{"formula": "Gd₂B", "sg": "No. 166", "xc": "DFT-PBEsol", "V/N [Å3/atom]": 24.6}
{"formula": "1T-HfSe₂", "sg": "No. 164", "case": "sheared by +3% between the [11̄00] and [0001] axes", "xc": "rVV10", "energy difference ΔE with respect to the unstrained lattice [meV/atom]": 0.748, "shearing stress [GPa]": 0.297}
{"formula": "In₃PAsSb", "sg": "No. 8", "xc": "PET-OMat-S (machine-learned potential)", "formation enthalpy [eV atom⁻¹]": -0.17}
{"formula": "SnAu₂Ag₂", "sg": "No. 8", "xc": "hybrid DFT (HSE06)", "computed bandgap energy [eV]": 0.00}
{"formula": "AuPd₃", "sg": "No. 139", "case": "(100) plane strained biaxially by -1.5%", "xc": "PBEsol+DMFT", "highest long-lived on-site d-electron moment in the paramagnetic (PM) phase [Bohr magnetons]": 0.110, "largest unscreened (instantaneous) d-shell local moment [Bohr magnetons]": 0.693, "ratio of the quasiparticle effective mass to the band mass": 1.195}
{"formula": "AgBO₂", "sg": "No. 15", "xc": "DFT (LDA)", "V/N [Å3/atom]": 11.4}
{"formula": "In₆CdSr₃O₁₂Te", "sg": "No. 160", "xc": "DFT-PBEsol", "Hill shear modulus [GPa]": 8.32, "isotropic Young's modulus in the Voigt–Reuss–Hill (VRH) scheme [GPa]": 23.53, "highest Gamma-point phonon wavenumber of the calculated cell [cm^-1]": 652.0, "alloy formation enthalpy from the I4̄3m parent compounds Sr₄In₆O₁₂Te and Cd₄In₆O₁₂Te [meV/atom]": -3.425, "polycrystalline Poisson's ratio ν (Hill average)": 0.414, "polycrystalline longitudinal sound velocity [km/s]": 3.529}
{"formula": "CdCaSrTeO₆", "sg": "No. 8", "xc": "DFT-PBEsol", "lowest optical phonon frequency at Γ (imaginary shown as negative) [cm^-1]": 19.81, "ε∞ (isotropic average)": 4.310, "long-wavelength refractive index n∞ averaged over polarisation directions": 2.076}
{"formula": "Mg₂Rb₂PSb", "sg": "No. 99", "xc": "PET-OMat-S (machine-learned potential)", "formation enthalpy [eV atom⁻¹]": -0.57}
{"formula": "Hf3TiPd2", "sg": "P4mm", "case": "-0.8% biaxial strain in the (001) plane", "xc": "hybrid DFT (HSE06)", "V/N [Å3/atom]": 18.6}
{"formula": "NaKPH", "sg": "No. 156", "xc": "vdW-DF2", "remark": "without LO-TO splitting", "highest Γ-point phonon frequency [cm^-1]": 2112}
{"formula": "Ga₂Co₃V", "sg": "No. 123", "xc": "DFT-PBEsol", "K0 [GPa]": 216}
{"formula": "VCsOBrCl₃", "sg": "No. 1", "case": "(100) plane strained biaxially by +2%", "xc": "DFT (r2SCAN)", "energy difference ΔE with respect to the unstrained lattice [meV/atom]": 0.880, "⟨σ∥⟩ (tension positive) [GPa]": 0.236}
{"formula": "TaTlF₆", "sg": "No. 166", "xc": "PET-MAD-S 1.6 (machine-learned potential)", "V/N [Å3/atom]": 16.8}
{"formula": "BSeF", "sg": "No. 38", "xc": "r2SCAN+D3(BJ)", "computed bandgap energy [eV]": 2.45}
{"formula": "Cu₃Sr₂O₅", "sg": "No. 65", "xc": "BEEF-vdW", "V/N [Å3/atom]": 13.9}